Relaxed structures from a DFT study of one Ca atom on free-standing monolayer 1T-SnS2 with two S vacancies, one in each face and as close as they can be

They can include metastable forms and reference structures, such as a clean host or a free molecule. Learned potentials proposed many of the starting structures, and made any amorphous part.

A slab (CaS30Sn16), relaxed in r2SCAN+rVV10:
47
Lattice="14.6204 0 0 -7.3102 12.6617 0 0 0 17" pbc="T T F"
S 1.01 2.947 6.677
S -4.264 12.09 6.668
S 11.666 2.722 6.971
S 8.175 8.763 6.963
S 10.024 5.802 7.117
S -0.943 5.856 7.064
S 2.811 5.929 7.097
S -2.725 8.942 7.061
S -0.781 12.158 7.095
S 4.508 2.621 7.182
S 8.216 2.632 7.191
S 6.371 5.82 7.189
S 0.97 9.018 7.185
S 4.579 9.156 7.369
S 2.897 12.075 7.371
Sn -6.244 11.106 7.842
Sn -0.829 1.73 7.858
Sn 0.947 4.765 8.42
Sn -2.725 11.126 8.413
Sn 2.591 1.512 8.519
Sn -2.743 4.771 8.53
Sn -4.567 7.927 8.524
Sn 6.368 1.594 8.621
Sn 4.548 4.742 8.623
Sn 8.208 4.755 8.62
Sn -0.922 7.926 8.565
Sn 10.066 1.592 8.681
Sn 2.71 7.882 8.682
Sn 6.397 7.944 8.673
Sn 0.857 11.093 8.682
Sn 4.333 10.959 9.172
S -0.854 3.52 9.778
S -4.711 10.194 9.767
S 4.61 0.453 9.999
S 2.682 3.789 10.002
S 0.843 6.779 10.023
S -2.769 6.863 10.02
S -1.034 10.029 10.019
S 8.215 0.558 10.117
S 6.399 3.711 10.096
S 10.101 3.727 10.069
S 4.577 6.861 10.115
S 8.262 6.911 10.064
S 11.827 0.477 10.316
S 2.48 9.89 10.332
S 6.313 10.025 10.31
Ca 7.207 12.612 10.297

A slab (CaS30Sn16), relaxed in r2SCAN+rVV10:
47
Lattice="14.6204 0 0 -7.3102 12.6617 0 0 0 17" pbc="T T F"
S 1.022 2.963 6.664
S -4.264 12.098 6.685
S 11.657 2.741 6.955
S 8.177 8.788 6.983
S 10.025 5.819 7.119
S -0.937 5.864 7.065
S 2.819 5.942 7.102
S -2.718 8.95 7.065
S -0.779 12.167 7.098
S 4.51 2.632 7.188
S 8.212 2.647 7.19
S 6.375 5.841 7.199
S 0.977 9.027 7.189
S 4.587 9.17 7.38
S 2.9 12.086 7.37
Sn -0.83 1.736 7.811
Sn -6.232 11.118 7.886
Sn 0.954 4.77 8.417
Sn -2.718 11.133 8.421
Sn 2.594 1.522 8.526
Sn -2.739 4.777 8.523
Sn -4.557 7.936 8.534
Sn 6.368 1.604 8.624
Sn 4.554 4.756 8.629
Sn 8.21 4.77 8.622
Sn -0.916 7.934 8.567
Sn 10.064 1.605 8.671
Sn 2.716 7.894 8.689
Sn 6.403 7.964 8.692
Sn 0.861 11.103 8.684
Sn 4.336 10.976 9.178
S -0.845 3.5 9.759
S -4.685 10.187 9.789
S 4.611 0.463 10.004
S 2.688 3.802 10.006
S 0.847 6.785 10.024
S -2.758 6.862 10.021
S -1.026 10.037 10.024
S 8.217 0.571 10.115
S 6.404 3.722 10.1
S 10.106 3.737 10.063
S 4.582 6.876 10.126
S 8.269 6.922 10.074
Ca 14.502 0.011 10.295
S 11.818 0.501 10.309
S 2.483 9.903 10.336
S 6.32 10.06 10.323

A slab (CaS30Sn16), relaxed in r2SCAN+rVV10:
47
Lattice="14.6204 0 0 -7.3102 12.6617 0 0 0 17" pbc="T T F"
S 0.832 3.023 6.233
S 4.941 2.764 6.718
S -1.069 5.977 6.938
S 2.777 5.83 6.965
S 11.854 2.682 7.054
S 0.903 8.998 7.095
S 2.758 12.165 7.1
Sn 2.723 1.998 7.209
S 8.284 2.637 7.151
S 6.49 5.901 7.173
S 10 5.989 7.18
S 4.627 8.755 7.206
S -0.934 12.114 7.22
S -2.887 9.136 7.305
S 8.068 9.223 7.641
S -4.726 12.324 7.551
Sn 0.813 4.788 8.139
Sn 4.618 4.732 8.385
Sn 13.679 1.56 8.504
Sn 11.829 4.819 8.498
Sn 4.668 11.105 8.531
Sn 6.506 1.544 8.635
Sn 10.131 1.583 8.614
Sn 8.266 4.754 8.611
Sn 2.74 7.894 8.56
Sn -0.928 7.958 8.56
Sn 1.008 11.077 8.599
Sn 9.986 8.024 8.846
Sn 6.307 7.806 8.897
Sn -2.642 11.112 8.867
S 2.606 3.198 9.411
Sn 7.607 10.923 9.489
S -0.823 3.786 9.793
S 0.917 6.73 9.873
S 6.308 3.665 9.977
S 10.095 3.719 10.036
S 2.846 10.027 10.005
S 8.325 0.533 10.073
S 11.882 0.694 10.14
S 4.384 6.544 10.082
S -2.708 6.867 10.07
S -0.756 9.952 10.121
Ca 2.268 0.495 10.2
S 8.24 6.729 10.22
S 4.911 0.483 10.3
S -4.413 10.128 10.42
S 6.171 9.414 10.767

A slab (CaS30Sn16), relaxed in r2SCAN+rVV10:
47
Lattice="14.6204 0 0 -7.3102 12.6617 0 0 0 17" pbc="T T F"
S 1.043 2.737 6.089
S 4.812 2.764 6.16
S 2.796 5.815 6.292
S -0.937 5.853 6.321
S 0.95 8.99 6.338
S -0.931 12.157 6.338
S 2.702 12.244 6.345
S 8.312 2.675 6.442
S 11.824 2.662 6.407
S 4.683 8.797 6.432
S -4.634 12.13 6.434
S 6.499 5.916 6.507
S 10.062 5.913 6.494
S -2.801 8.996 6.457
S 8.151 9.229 6.878
Sn 2.942 1.708 7.33
Sn 4.744 11.168 7.509
Sn -0.866 1.521 7.716
Sn 0.934 4.73 7.665
Sn 0.904 11.126 7.743
Sn 6.457 1.607 7.813
Sn 4.628 4.768 7.796
Sn -0.895 7.939 7.817
Sn 2.774 7.868 7.765
Sn -2.706 4.765 7.861
Sn 8.272 4.771 7.938
Sn -2.766 11.131 7.857
Sn 10.084 1.607 7.958
Sn -4.552 7.958 8.057
Sn 6.407 7.91 8.157
Sn -6.418 11.156 8.652
S 2.736 3.538 9.088
S 4.514 0.641 9.176
S -0.797 3.682 9.195
S 0.964 6.843 9.214
S 2.819 10.071 9.157
S 8.204 0.517 9.315
S 6.378 3.676 9.315
S -0.827 10.063 9.261
S 10.093 3.727 9.379
S 4.484 6.747 9.378
S -2.639 6.839 9.361
S 8.279 6.79 9.505
S 11.79 0.729 9.601
S -4.294 9.986 9.59
S 6.422 9.652 10.008
Ca 4.457 11.142 10.911

A slab (CaS30Sn16), relaxed in r2SCAN+rVV10:
47
Lattice="14.6204 0 0 -7.3102 12.6617 0 0 0 17" pbc="T T F"
S 11.891 2.903 6.122
S 0.994 2.708 6.537
S 7.878 2.813 6.488
S 4.647 2.776 6.709
S -0.852 5.992 6.686
S 9.963 5.865 6.777
S -4.63 12.052 6.926
S 2.754 5.999 6.999
S 6.288 6.061 6.996
S -2.747 8.995 7.004
S -0.873 12.103 7.071
Sn 9.97 1.981 7.217
S 0.955 9.235 7.215
S 8.134 9.019 7.363
Sn 13.584 1.363 7.631
S 2.941 12.361 7.698
S 4.899 9.588 7.783
Sn 2.829 1.653 7.874
Sn -2.677 4.821 7.963
Sn 0.868 4.739 8.152
Sn 8.113 4.809 8.178
Sn 6.267 1.556 8.4
Sn 4.497 4.803 8.357
Sn -0.883 7.957 8.429
Sn -4.552 7.893 8.5
Sn -2.8 11.076 8.474
Sn 0.833 11.172 8.814
Sn 2.694 7.92 8.875
Sn 6.421 7.853 8.897
Sn 8.214 11.062 8.945
S -1.042 3.417 9.27
S 10.074 3.357 9.286
S 2.581 3.509 9.605
S 4.266 0.619 9.742
S 6.385 3.679 9.702
S -2.725 6.647 9.73
S 0.619 6.554 9.909
Sn 4.857 10.734 9.929
S 8.379 6.555 9.955
S -1.031 9.946 10.031
S -4.411 9.936 10.087
S 7.658 0.526 10.214
S 4.709 6.512 10.17
S 12.872 0.282 10.421
Ca 10.279 0.8 10.557
S 2.561 10.605 10.75
S 6.641 9.412 10.878

A slab (CaS30Sn16), relaxed in r2SCAN+rVV10:
47
Lattice="14.6204 0 0 -7.3102 12.6617 0 0 0 17" pbc="T T F"
Ca 0.096 0.037 6.706
S 0.99 2.628 6.686
S 4.824 2.765 6.67
S -4.524 12.177 6.69
S -0.96 5.746 6.935
S 2.727 5.794 6.885
S -2.798 8.93 6.936
S 0.905 8.945 6.905
S -0.912 12.097 6.887
S 8.337 2.627 6.982
S 10.071 5.796 6.983
S 6.461 5.877 6.981
S 4.622 8.865 7
S 2.695 12.203 7.001
S 12.011 2.466 7.23
S 8.157 9.14 7.229
Sn 2.97 1.696 7.828
Sn 6.447 1.562 8.321
Sn 0.906 4.71 8.322
Sn 4.593 4.772 8.319
Sn -2.761 11.063 8.326
Sn 8.225 4.73 8.439
Sn -0.904 7.9 8.382
Sn 2.755 7.913 8.378
Sn 0.938 11.062 8.38
Sn 11.868 4.73 8.476
Sn 10.046 7.886 8.475
Sn 4.715 11.143 8.48
Sn 10.03 1.53 8.586
Sn 6.356 7.891 8.585
Sn 13.548 1.553 9.153
Sn 8.131 10.927 9.154
S 4.407 0.581 9.632
S 2.722 3.497 9.63
S 6.333 3.638 9.817
S 0.932 6.833 9.81
S -0.909 10.023 9.812
S 2.797 10.036 9.818
S 8.088 0.498 9.906
S 10.028 3.714 9.941
S 4.49 6.724 9.905
S 8.246 6.799 9.94
S -2.72 6.853 9.885
S -0.871 3.892 10.035
S -4.361 9.933 10.036
S 11.572 0.567 10.33
S 6.291 9.705 10.33

A slab (CaS30Sn16), relaxed in r2SCAN+rVV10:
47
Lattice="14.6204 0 0 -7.3102 12.6617 0 0 0 17" pbc="T T F"
S 4.717 2.727 6.463
S 0.864 2.625 6.597
S -4.611 12.102 6.602
S 8.298 2.629 6.748
S -0.96 5.789 6.679
S 2.721 5.818 6.654
S 10.061 5.814 6.721
S -2.781 8.942 6.682
S 0.911 8.971 6.677
S -0.915 12.114 6.654
S 6.423 5.879 6.75
S 4.62 8.88 6.774
S 2.688 12.227 6.773
S 11.891 2.559 6.873
S 8.158 9.028 6.88
Sn 2.89 1.673 7.685
Sn 6.413 1.578 8.097
Sn 0.904 4.761 8.09
Sn 4.569 4.77 8.098
Sn -0.915 7.916 8.126
Sn -2.736 11.07 8.093
Sn 4.592 11.094 8.144
Sn 8.211 4.745 8.183
Sn 11.852 4.762 8.214
Sn 2.736 7.919 8.168
Sn 10.047 7.889 8.218
Sn 0.914 11.078 8.168
Sn 10.021 1.567 8.378
Sn -0.914 1.666 8.362
Sn 6.364 7.9 8.384
Sn -6.323 11.045 8.37
S 4.404 0.581 9.445
S 2.7 3.527 9.444
S 6.319 3.652 9.581
S -2.725 6.87 9.643
S 0.91 6.855 9.59
S -0.919 10.027 9.591
S 2.755 10.036 9.604
S 8.06 0.519 9.672
S -0.876 3.84 9.689
S 10.005 3.755 9.694
S 4.474 6.725 9.673
S 8.251 6.792 9.697
S -4.421 9.987 9.695
S 11.465 0.717 10.2
S 6.34 9.575 10.206
Ca 6.395 12.136 10.537

A slab (CaS30Sn16), relaxed in r2SCAN+rVV10:
47
Lattice="14.6204 0 0 -7.3102 12.6617 0 0 0 17" pbc="T T F"
S 1.123 2.843 5.377
S 4.785 2.763 5.616
S 11.588 2.622 5.652
S -1.048 12.191 5.746
S 8.214 2.688 5.829
S -1.018 5.746 5.757
S 2.808 5.917 5.82
S 0.897 8.685 5.838
S 6.363 6.02 5.92
S -2.888 8.93 5.906
S -4.752 12.109 5.923
S 9.96 5.842 5.959
Sn 13.749 1.355 6.398
S 4.488 9.178 6.368
S 8.041 9.237 6.374
Sn 2.924 1.693 6.76
Sn 0.95 4.733 7.04
Sn 1.054 11.056 7.074
Sn 11.88 4.683 7.229
Sn 4.552 4.788 7.248
Sn 6.39 1.536 7.266
Sn 8.071 4.864 7.287
Sn -0.95 7.9 7.3
Sn -2.764 11.102 7.275
Sn 9.907 1.698 7.357
Sn 2.719 7.915 7.502
Sn 9.984 7.958 7.517
Sn 6.212 8.016 7.664
S 11.706 0.053 7.958
Sn -6.462 11.208 8.055
S -0.857 3.22 8.354
S 2.632 3.47 8.51
S 4.457 0.614 8.628
S -0.853 10.086 8.617
S 6.356 3.68 8.714
S 0.8 6.615 8.73
S 8.194 0.703 8.816
S -2.702 6.752 8.781
S 10.219 3.617 8.89
S 8.203 6.764 8.941
S 4.449 6.64 8.955
S -4.38 10.001 9.014
S 2.321 9.62 9.418
S 6.365 9.63 9.639
Sn 4.297 10.915 9.743
Ca 12.074 1.794 10.112
S 4.466 12.299 11.623

A slab (CaS30Sn16), relaxed in r2SCAN+rVV10:
47
Lattice="14.6204 0 0 -7.3102 12.6617 0 0 0 17" pbc="T T F"
Ca 5.409 11.16 6.373
S 1.023 2.702 6.656
S 4.798 2.787 6.701
S 11.774 2.745 6.812
S -0.933 5.871 6.85
S 8.316 2.687 6.926
S 2.771 5.855 6.897
S 0.953 8.978 6.919
S -0.87 12.145 6.872
S 2.825 12.211 6.895
S 6.492 5.963 7.046
S 10.033 5.976 6.971
S 4.612 8.728 7.023
S -2.825 9.012 6.969
S -4.627 12.152 6.979
S 7.979 9.463 7.414
Sn 2.957 1.712 7.906
Sn 13.633 1.492 8.07
Sn 0.928 4.721 8.218
Sn 6.484 1.61 8.312
Sn -2.726 4.789 8.333
Sn 4.622 4.798 8.345
Sn 0.984 11.109 8.324
Sn 10.111 1.593 8.425
Sn 8.26 4.785 8.421
Sn -0.904 7.95 8.371
Sn -2.738 11.151 8.371
Sn 2.725 7.905 8.46
Sn -4.54 7.977 8.561
Sn 6.378 7.973 8.721
Sn 4.729 11.14 9.274
Sn -6.437 11.21 9.345
S -0.834 3.541 9.625
S 2.733 3.54 9.642
S 4.546 0.648 9.704
S 8.233 0.54 9.807
S 6.396 3.686 9.823
S 10.1 3.747 9.84
S 0.886 6.791 9.807
S -0.867 10.073 9.79
S -2.66 6.831 9.871
S 4.493 6.742 9.96
S 8.293 6.863 9.986
S 2.617 9.982 9.997
S -4.324 9.97 10.098
S 11.776 0.798 10.171
S 6.339 9.686 10.627

A slab (CaS30Sn16), relaxed in r2SCAN+rVV10:
47
Lattice="14.6204 0 0 -7.3102 12.6617 0 0 0 17" pbc="T T F"
S 1.18 2.875 5.432
S 11.564 2.665 5.743
S 4.834 2.758 5.773
S -1.007 5.771 5.852
S -1.039 12.203 5.908
S 8.282 2.624 6.036
S 2.839 5.894 5.96
S 9.925 5.913 6.032
S 0.911 8.685 5.971
S -2.888 8.978 6.027
S 6.427 5.98 6.112
S -4.789 12.122 6.096
Sn 13.761 1.444 6.308
S 4.49 9.132 6.505
S 8.02 9.294 6.501
Sn 2.954 1.71 6.886
Sn 0.945 4.727 7.145
Sn 1.052 11.048 7.25
Sn 11.83 4.738 7.268
Sn 4.598 4.779 7.404
Sn -0.947 7.906 7.413
Sn -2.737 11.113 7.428
Sn 6.452 1.532 7.457
Sn 8.17 4.813 7.513
Sn 9.991 1.697 7.626
Sn 2.718 7.875 7.631
Sn 9.981 7.98 7.617
Sn 6.225 7.989 7.81
S 4.412 12.57 7.882
Sn -6.423 11.225 8.154
S -0.875 3.219 8.373
S 2.604 3.445 8.635
S 4.47 0.615 8.772
S 0.788 6.59 8.845
S -0.861 10.068 8.774
S 6.364 3.668 8.897
S -2.704 6.78 8.87
S 8.237 0.684 9.027
S 10.182 3.75 8.958
S 4.446 6.623 9.11
S 8.224 6.815 9.082
S -4.404 10.03 9.145
S 2.278 9.551 9.569
S 6.333 9.656 9.74
Sn 4.219 10.884 9.791
Ca 13.466 0.921 9.863
S 4.551 12.374 11.567

A slab (S30Sn16), relaxed in r2SCAN+rVV10:
46
Lattice="14.6204 0 0 -7.3102 12.6617 0 0 0 17" pbc="T T F"
S 4.775 2.754 6.877
S 4.594 8.772 6.931
S 2.589 12.25 6.932
S 2.742 5.755 7.034
S 0.889 8.952 7.006
S -0.949 12.156 7.035
S 0.921 2.538 7.076
S 12.046 2.533 7.128
S 8.331 2.675 7.053
S -0.897 5.775 7.087
S 10.124 5.846 7.075
S 6.484 5.875 7.053
S -2.757 8.994 7.086
S 8.215 9.169 7.133
S -4.641 12.186 7.073
Sn 2.996 1.723 8.177
Sn 4.682 11.139 8.22
Sn 2.772 7.935 8.446
Sn 0.951 11.092 8.446
Sn 6.505 1.61 8.479
Sn 10.113 1.552 8.54
Sn 0.951 4.734 8.535
Sn 4.649 4.824 8.476
Sn 8.285 4.782 8.513
Sn -0.887 7.928 8.529
Sn 6.402 7.979 8.541
Sn -2.735 11.115 8.531
Sn -2.694 4.735 8.557
Sn -4.56 7.965 8.558
Sn 13.728 1.479 8.717
Sn 8.135 11.155 8.724
S 2.867 10.094 9.79
S 4.537 0.634 9.89
S 2.818 3.603 9.887
S 6.419 3.703 9.946
S 8.23 0.524 9.974
S -0.818 3.656 10.045
S 10.1 3.699 9.983
S -2.704 6.88 10.003
S 0.97 6.882 9.96
S 4.568 6.858 9.972
S 8.255 6.892 9.983
S -4.553 10.123 10.044
S -0.864 10.058 9.959
S 11.836 0.582 10.116
S 6.418 9.947 10.123
